When V_O near the a-Al2O3/a-In3GaZn2O8 interface (5.2 Å into the amorphous Al2O3 from interface 2, at a site bonded to 3 Al) is calculated with HSE06 (remark: one site in one model; one charge is only metastable; the glass itself may hold the carrier; this method missed its lab check), the thermodynamic charge-state transition energy (+1/0) measured from the valence band top of amorphous In3GaZn2O8 is 2.81 eV, the separation between the amorphous In3GaZn2O8 conduction-band edge and the +1/0 trap level, EC − Et is -0.55 eV, the thermodynamic charge-state transition energy (+1/0) measured from the valence band top of amorphous Al2O3 is 3.07 eV and the separation between the amorphous Al2O3 conduction-band edge and the +1/0 trap level, EC − Et is 2.37 eV. We ran TASK on interstitial H near the interface of amorphous HfO2 on amorphous In3GaZn2O8 (3.6 Å into the amorphous In3GaZn2O8 from interface 2, bonded to 1 O at charge +1, bonded to 1 In at charge -1) (remark: one site in one model; one charge is only metastable; the glass itself may hold the carrier; the same calculation in HSE06 missed its lab check) and found that its thermodynamic charge-state transition energy (+1/-1) measured from the valence band top of amorphous In3GaZn2O8 is 2.50 eV.